Simulation summary

Mg2ZnP2 [P3m1], interstitial H, in the growth that favours it most
functional: r2SCAN with HSE06 band edges
defect formation energy at mid-gap: 1.48 eV

rutile TiO$_{2}$ [#136], Fe incorporated on the Ti sublattice, at the chemical potential limit most favorable to the defect
functional: r2SCAN with HSE06 band edges
remark: further charges may be stable
defect formation energy at mid-gap: 0.47 eV

β-TeO$_{2}$ [#61], O-site vacancy, 8c site (0.21, 0.08, 0.67), most favorable growth conditions for this defect
functional: r2SCAN+rVV10 with HSE06 band edges
remark: further charges may be stable
defect formation energy at mid-gap: 1.27 eV

Li2Ba2SbAs [P-6m2], Li vacancy, site 1a at 0 0 0, in the growth that favours it most
functional: r2SCAN+rVV10 with HSE06 band edges
remark: further charges may be stable
defect formation energy at mid-gap: -0.05 eV

Cu$_{2}$GaAlTe$_{4}$ [#82], Si incorporated on the Ga sublattice, at the chemical potential limit most favorable to the defect
functional: r2SCAN+rVV10 with HSE06 band edges
defect formation energy at mid-gap: 0.86 eV

2H-WSe2 [P63/mmc], C on Se's site, in the growth that favours it most
functional: r2SCAN+rVV10 with HSE06 band edges
remark: further charges may be stable
defect formation energy at mid-gap: 2.45 eV

MgZnO$_{2}$ [#166], Li incorporated on the Zn sublattice, at the chemical potential limit most favorable to the defect
functional: r2SCAN with HSE06 band edges
remark: further charges may be stable
defect formation energy at mid-gap: -0.47 eV

Cd4TeSeS2 [I-42m], Pr on Cd's site, in the growth that favours it most
functional: r2SCAN+rVV10 with HSE06 band edges
defect formation energy at mid-gap: 0.84 eV

Cd$_{2}$ZnSe$_{2}$S [#36], Cd-on-Zn antisite defect, at the chemical potential limit most favorable to the defect
functional: r2SCAN+rVV10 with HSE06 band edges
defect formation energy at mid-gap: 0.01 eV

Zr$_{2}$N$_{2}$Se [#194], As incorporated on the Se sublattice, at the chemical potential limit most favorable to the defect
functional: r2SCAN with HSE06 band edges
defect formation energy at mid-gap: 0.51 eV

KAuS$_{5}$ [#72], Au-site vacancy, at the chemical potential limit most favorable to the defect
functional: r2SCAN with HSE06 band edges
remark: From another starting structure this defect rearranged the whole cell, so a lower form exists, its energies are upper limits, and its levels may be wrong
defect formation energy at mid-gap: 0.87 eV

AgSnO(PO4) [C2/c], Sn on Ag's site, in equilibrium with the phases into which the crystal would decompose
functional: r2SCAN with HSE06 band edges
remark: further charges may be stable
defect formation energy at mid-gap: 2.86 eV

monoclinic GaAlO$_{3}$ [#12], F incorporated on the O sublattice, 4i site at (0.17, 0, 0.62), under the growth conditions most favorable for the defect
functional: r2SCAN with HSE06 band edges
remark: further charges may be stable
defect formation energy at mid-gap: 0.06 eV

Cu$_{2}$HgSnSe$_{3}$S [#8], Al incorporated on the Sn sublattice, at the chemical potential limit most favorable to the defect
functional: r2SCAN with HSE06 band edges
defect formation energy at mid-gap: 0.88 eV

La$_{2}$NBr$_{2}$F [#72], Er incorporated on the La sublattice, at the chemical potential limit most favorable to the defect
functional: r2SCAN with HSE06 band edges
defect formation energy at mid-gap: 0.46 eV

CdInPSe [#160], P-site vacancy, at the chemical potential limit most favorable to the defect
functional: r2SCAN+rVV10 with HSE06 band edges
remark: further charges may be stable
defect formation energy at mid-gap: 1.93 eV

BaGaSnH [P3m1], N on Sn's site, in equilibrium with the phases into which the crystal would decompose
functional: r2SCAN with HSE06 band edges
defect formation energy at mid-gap: 3.20 eV

RhSF [#156], F self-interstitial, at the chemical potential limit most favorable to the defect
functional: r2SCAN+rVV10 with HSE06 band edges
defect formation energy at mid-gap: 1.28 eV

CuZn$_{2}$AlS$_{4}$ [#121], Ni incorporated on the Zn sublattice, at the chemical potential limit most favorable to the defect
functional: r2SCAN with HSE06 band edges
defect formation energy at mid-gap: 0.28 eV

AgCuGa$_{2}$Se$_{4}$ [#82], F incorporated on the Se sublattice, at the chemical potential limit most favorable to the defect
functional: r2SCAN with HSE06 band edges
defect formation energy at mid-gap: 1.37 eV

MgMo$_{3}$S$_{4}$ [#2], Cl incorporated on the S sublattice, 2i site at (0.21, 0.67, 0.2), under the growth conditions most favorable for the defect
functional: r2SCAN with HSE06 band edges
defect formation energy at mid-gap: 1.52 eV

SiSe$_{2}$ [#14], Se self-interstitial, at the chemical potential limit most favorable to the defect
functional: r2SCAN+rVV10 with HSE06 band edges
remark: further charges may be stable
defect formation energy at mid-gap: 0.88 eV

Sr$_{2}$GaNbO$_{6}$ [#87], interstitial H atom, at the chemical potential limit most favorable to the defect
functional: r2SCAN with HSE06 band edges
defect formation energy at mid-gap: 1.16 eV

TaVO$_{5}$ [#14], O-site vacancy, Wyckoff 4e, fractional coordinates (0.01, 0.52, 0.26), defect formation energy minimized over allowed chemical potentials
functional: r2SCAN with HSE06 band edges
remark: further charges may be stable
defect formation energy at mid-gap: -0.33 eV